Relaxed structures from a DFT study of these cases:
- HfCl4 adsorbed on a full inhibitor layer of butyltrihydroxysilane (bound by Si(nBu)(OH)3 → SiC4H11O3* + ½ H2; 5.4 per nm²) on bare Cu(111)
- the reaction HfCl4 → HfCl3* + Cl* at a full inhibitor layer of butyltrihydroxysilane (bound by Si(nBu)(OH)3 → SiC4H11O3* + ½ H2; 5.4 per nm²) on bare Cu(111)
- HfCl4 adsorbed on a full inhibitor layer of butyltrihydroxysilane (bound by Si(nBu)(OH)3 → SiC4H11O3* + ½ H2; 5.4 per nm²), less one molecule per cell, on bare Cu(111)
- the reaction HfCl4 → HfCl3* + Cl* at a full inhibitor layer of butyltrihydroxysilane (bound by Si(nBu)(OH)3 → SiC4H11O3* + ½ H2; 5.4 per nm²), less one molecule per cell, on bare Cu(111)

They can include metastable forms and reference structures, such as a clean host or a free molecule. Learned potentials proposed many of the starting structures, and made any amorphous part.

A slab (C28Cl4Cu108H77HfO21Si7), relaxed in r2SCAN+rVV10 with the first 54 atoms held:
246
Lattice="13.0813 0 0 -6.5407 11.3288 0 0 0 32.5" pbc="T T F"
Cu 2.907 0 6
Cu 7.267 0 6
Cu 11.628 0 6
Cu 0.727 1.259 6
Cu 5.087 1.259 6
Cu 9.448 1.259 6
Cu -1.454 2.518 6
Cu 2.907 2.518 6
Cu 7.267 2.518 6
Cu 0.727 3.776 6
Cu 5.087 3.776 6
Cu 9.448 3.776 6
Cu -1.454 5.035 6
Cu 2.907 5.035 6
Cu 7.267 5.035 6
Cu -3.634 6.294 6
Cu 0.727 6.294 6
Cu 5.087 6.294 6
Cu -1.454 7.553 6
Cu 2.907 7.553 6
Cu 7.267 7.553 6
Cu -3.634 8.811 6
Cu 0.727 8.811 6
Cu 5.087 8.811 6
Cu -5.814 10.07 6
Cu -1.453 10.07 6
Cu 2.907 10.07 6
Cu 1.454 0 8.056
Cu 5.814 0 8.056
Cu 10.174 0 8.056
Cu -0.727 1.259 8.056
Cu 3.634 1.259 8.056
Cu 7.994 1.259 8.056
Cu 1.454 2.518 8.056
Cu 5.814 2.518 8.056
Cu 10.174 2.518 8.056
Cu -0.727 3.776 8.056
Cu 3.634 3.776 8.056
Cu 7.994 3.776 8.056
Cu -2.907 5.035 8.056
Cu 1.454 5.035 8.056
Cu 5.814 5.035 8.056
Cu -0.727 6.294 8.056
Cu 3.634 6.294 8.056
Cu 7.994 6.294 8.056
Cu -2.907 7.553 8.056
Cu 1.454 7.553 8.056
Cu 5.814 7.553 8.056
Cu -5.087 8.811 8.056
Cu -0.727 8.811 8.056
Cu 3.634 8.811 8.056
Cu -2.907 10.07 8.056
Cu 1.454 10.07 8.056
Cu 5.814 10.07 8.056
Cu 0.007 5.019 10.048
Cu 6.538 1.24 10.105
Cu 10.892 1.22 10.09
Cu -0.028 2.482 10.124
Cu 4.344 2.532 10.145
Cu 8.699 2.496 10.078
Cu 2.18 3.744 10.098
Cu 10.898 3.738 10.061
Cu 4.369 5.005 10.096
Cu 8.713 5.044 10.125
Cu -2.187 6.272 10.08
Cu 2.152 6.272 10.115
Cu 6.555 6.28 10.122
Cu -0.015 7.524 10.148
Cu 4.347 7.531 10.062
Cu 8.714 7.532 10.095
Cu -2.169 8.807 10.089
Cu 2.155 8.777 10.098
Cu 6.544 8.799 10.135
Cu 0.006 10.043 10.109
Cu 4.355 10.041 10.083
Cu -4.39 10.087 10.096
Cu -2.196 11.32 10.079
Cu 2.152 11.318 10.128
Cu 2.172 1.269 10.163
Cu 6.545 3.765 10.168
Cu 6.533 11.32 10.15
Cu 9.443 3.762 12.033
Cu -1.438 4.922 12.003
Cu -3.648 8.836 12.018
Cu 2.914 0.015 12.125
Cu 9.428 1.225 12.103
Cu 5.069 1.287 12.053
Cu 11.615 2.451 12.147
Cu 0.743 3.732 12.061
Cu 2.912 5.015 12.088
Cu 5.097 6.254 12.058
Cu 2.869 7.462 12.108
Cu -1.488 7.558 12.127
Cu 5.063 8.738 12.087
Cu 2.854 10.03 12.067
Cu -1.464 10.068 12.096
Cu 5.042 11.242 12.124
Cu 0.704 1.28 12.219
Cu 7.286 2.472 12.163
Cu 5.121 3.802 12.249
Cu 7.333 5.033 12.242
Cu 0.709 6.211 12.202
Cu -3.586 6.286 12.167
Cu 7.281 7.528 12.159
Cu 0.717 8.721 12.206
Cu 7.25 10.068 12.192
Cu 0.718 11.268 12.192
Cu 2.911 2.572 12.288
O -0.41 5.263 13.735
O 10.454 2.116 13.801
O -2.479 6.912 13.844
O -0.566 10.922 13.83
O 7.49 7.733 14.147
Cl 3.747 8.218 14.098
O -3.563 11.257 14.139
O 7.487 2.279 14.227
O 4.822 11.022 14.164
O 5.495 3.967 14.317
O 7.14 10.118 14.274
O 0.693 1.298 14.429
O 3.011 2.873 14.412
O 7.908 5.215 14.439
O 0.385 8.573 14.403
H 7.323 8.736 14.368
H -3.035 10.452 14.424
H 5.707 10.597 14.417
H 7.974 1.47 14.534
H 10.474 3.588 14.488
H -2.387 8.298 14.541
H 8.845 4.912 14.621
H 5.374 0.825 14.664
H 3.79 2.319 14.681
H 0.427 4.371 14.748
H 5.528 4.888 14.711
Si -1.668 5.749 14.672
H 0.786 2.205 14.819
Si 10.584 0.927 14.905
O 10.342 4.496 14.874
O -2.196 9.202 14.95
Si -5.032 11.284 14.928
H 1.029 8.206 15.043
Si -0.639 9.754 14.971
O 9.021 0.358 15.089
O 5.135 1.608 15.24
Si 6.257 2.804 15.191
Si 7.362 6.541 15.263
O 0.859 3.777 15.424
H 2.385 10.774 15.39
O 3.064 5.392 15.528
O 5.79 6.198 15.523
Si 2.484 3.886 15.634
H -0.041 6.479 16.332
C -1.122 6.302 16.355
Hf 4.091 6.883 16.371
C 11.197 1.53 16.541
H 11.021 2.614 16.539
H -1.573 7.281 16.54
H -0.798 1.422 16.604
H -3.712 7.034 16.58
H 5.757 0.033 16.734
H -4.272 9.961 16.697
C -0.327 10.369 16.696
C -4.509 11.035 16.687
H 3.017 0.186 16.755
H 7.87 3.607 16.795
C 8.293 7.036 16.784
C 6.808 3.341 16.871
H 8.016 8.094 16.88
Cl 5.369 8.941 16.882
H 0.742 10.524 16.871
Cl 2.035 8.106 16.951
H 6.291 4.282 17.088
H 2.902 2.078 17.264
C 2.906 3.17 17.288
H -0.888 4.444 17.435
H 3.941 3.457 17.508
H -2.513 5.089 17.495
C -1.456 5.375 17.53
H -2.007 9.398 17.625
H 9.443 0.966 17.684
C 10.534 0.919 17.783
H -0.5 8.518 17.801
C -0.935 9.517 17.818
C 1.214 0.04 17.93
H 7.175 1.476 17.933
H 6.796 10.846 17.905
H 4.247 11.186 17.864
H 0.986 1.11 17.962
H 5.54 2.075 18.089
C 6.588 2.392 18.056
H 6.919 6.047 18.132
C 7.968 6.343 18.111
H 8.547 5.418 18.208
H 1.002 3.254 18.323
C 2.011 3.672 18.431
H 1.892 4.759 18.372
Cl 4.381 6.015 18.557
C -1.16 6.026 18.877
H -0.088 6.25 18.944
H -1.673 6.992 18.922
H 10.621 2.697 18.971
C 10.946 1.654 19.052
H 12.04 1.683 19.109
H -4.253 9.935 19.108
H 1.399 10.536 19.086
H 7.618 8.145 19.192
C -0.735 10.094 19.219
C -4.568 10.979 19.195
H -1.063 11.139 19.237
H 2.9 0.233 19.252
C 8.212 7.234 19.323
C 6.95 3.06 19.38
H 8.028 3.261 19.396
H 6.458 4.038 19.425
H -3.818 7.545 19.352
H 1.028 8.937 19.711
C 0.7 9.979 19.716
C 2.581 3.31 19.799
H 2.697 2.224 19.863
H 3.588 3.732 19.874
H -1.396 9.557 19.909
H -2.669 4.97 20.012
H -1.08 4.21 20.058
C -1.595 5.171 20.057
H 9.288 1.033 20.301
C 10.38 1.03 20.318
H 6.794 10.537 20.431
H 4.164 11.32 20.42
C -5.392 11.163 20.46
H 0.822 0.871 20.574
H 7.027 1.256 20.585
H 5.472 2.084 20.626
C 6.554 2.239 20.597
H 6.755 6.32 20.633
C 7.819 6.567 20.634
H 0.801 10.358 20.734
H 8.375 5.641 20.795
H 1.585 4.888 20.9
H 0.743 3.34 20.953
C 1.731 3.806 20.958
H -1.388 5.663 21.01
H 10.701 1.573 21.209
H -4.824 10.895 21.353
H 6.844 2.738 21.523
H 8.01 7.222 21.486
H 2.196 3.582 21.919
